Calculated properties

According to G0W0 from r²SCAN (with r²SCAN's spin-orbit coupling added), Mg3Si2Te6 in P-31c has a theoretical direct bandgap E$_{g}$,dir (G0W0 with SOC) of 2.35 eV and a theoretical minimum direct gap minus fundamental gap from G0W0 with spin-orbit coupling of 0.00 eV. According to DFT (LDA), ZnRu$_{3}$ in Pmma has a total magnetic moment per atom of 0.0 μ_B/atom. According to DFT (r2SCAN), PbVTa$_{2}$HfB$_{4}$ in Immm has a ρ of 11.83 g/cm3, a decomposition energy ΔE$_{d}$ (compound minus competing phases) of 94 meV per atom, an atomisation energy per atom of 6.78 eV atom⁻¹ and a DOS at the Fermi level of 0.28 per eV per atom. According to r²SCAN, against HSE06's band edges, a H interstitial defect in In$_{2}$Cu$_{2}$Se$_{3}$S in C2 has a formation energy of interstitial H⁺ with the Fermi level at the valence band maximum of 0.95 eV. According to r²SCAN+rVV10, Bi$_{2}$Ge$_{2}$S$_{5}$(0001) surface in P$\bar{3}$m1 has a VBM depth below vacuum of 5.9 eV. At the DFT (r2SCAN) level, Ti3AlSi5 in Cmcm shows an atomic volume of 14 A^3/atom. At the DFT (r2SCAN) level, Sc$_{3}$C$_{2}$(010) surface in Fddd shows a vacuum work function of 3.4 eV. According to DFT (r2SCAN), KHfON in P4/nmm has a B$_{0}$ of 82 GPa. According to SCAN, cubic dysprosium sesquioxide (remark: 4f moments left out) has a total magnetic moment per atom of 0.0 μ_B/atom. At the hybrid DFT (HSE06) level, CuTmO$_{2}$ in P6$_{3}$/mmc (remark: 4f moments left out) shows a total magnetic moment per atom of 0.0 μ_B/atom. According to DFT (r2SCAN), Hf$_{6}$ON$_{2}$(21$\bar{3}$1) surface in P$\bar{3}$1m has a surface energy γ of 2.0 J/m2. According to r²SCAN+D4, VO$_{2}$F·H$_{2}$O in P1 has a total magnetic moment per atom of 0.0 μ_B/atom. According to r²SCAN+U, V$_{7}$SiO$_{20}$ in P$\bar{1}$ has a ρ of 2.87 g/cm3 and a decomposition energy ΔE$_{d}$ (compound minus competing phases) of 92 meV per atom. According to DFT (PBEsol), Hf$_{11}$N$_{12}$ in P$\bar{3}$m1 has a shear modulus of 131 GPa and a Young's modulus of 337 GPa. At the DFT (r2SCAN) level, YZr2N3 in I4/mmm shows a ρ of 6.77 g/cm3, a decomposition energy ΔE$_{d}$ (compound minus competing phases) of 46 meV per atom, an atomisation energy per atom of 6.90 eV atom⁻¹ and a DOS at the Fermi level of 0.25 per eV per atom. At the DFT (r2SCAN) level, gadolinium zirconate(011) surface in Amm2 shows a surface energy γ of 1.1 J/m2.